Calculated properties

antifluorite Mg2C by r²SCAN+D4 → lowest optical phonon frequency at Γ (imaginary shown as negative) 384.0 cm-1, mean electronic dielectric constant ε_∞ 7.713, static refractive index n(0) averaged over directions 2.777, birefringence (n_e − n_o) 0.000
Al5P4As (R3m) by GFN1-xTB (tight binding) → lowest optical phonon frequency at Γ (imaginary shown as negative) 51.12 cm-1
ordered Ta1.5Nb0.5W (P4/mmm, tetragonal) by rev-vdW-DF2 → lowest optical phonon frequency at Γ (imaginary shown as negative) 63.89 cm-1
VIrGa (I4mm, tetragonal) by PBEsol → lowest optical phonon frequency at Γ (imaginary shown as negative) 149.4 cm-1, ab-plane electron-phonon resistivity at room temperature 43.59 μΩ-cm, c-axis resistivity due to electron-phonon scattering at room temperature 24.40 μΩ-cm, electron-phonon coupling constant λ 0.521, mean free path l_e of conduction electrons at room temperature 4.229 nm
ordered Cd0.2Zn0.8Se (R3m, rhombohedral) by PBEsol → lowest optical phonon frequency at Γ (imaginary shown as negative) 30.32 cm-1
K2AgRhF6 (Fm-3m, cubic) by PBEsol → lowest optical phonon frequency at Γ (imaginary shown as negative) -87.67 cm-1, mean electronic dielectric constant ε_∞ 3.626, static refractive index n(0) averaged over directions 1.904, birefringence (n_e − n_o) 0.000
NaLa2FeO6 (R-3, rhombohedral) by MACE-MPA-0 (machine-learned potential) → lowest optical phonon frequency at Γ (imaginary shown as negative) 91.84 cm-1
MgB2GeN4 (I-42m, tetragonal), ε_[100] = -2.4%, uniaxial by PBEsol → lowest optical phonon frequency at Γ (imaginary shown as negative) 313.1 cm-1, mean electronic dielectric constant ε_∞ 5.439, static refractive index n(0) averaged over directions 2.332